Ag3ZnGaAl (P21/m) | r2SCAN | field gradient Vzz (Zn) -3.00 ×10²¹ V/m² | field gradient's asymmetry (Zn) 0.47 | quadrupole coupling size (Zn) 8.84 MHz | highest NQR line (Zn) 2.55 MHz | field gradient Vzz (Ga) -4.71 ×10²¹ V/m² | field gradient's asymmetry (Ga) 0.65
Ba2Ru2As2N (C2/m) | r2SCAN | energy of formation -0.8 eV/atom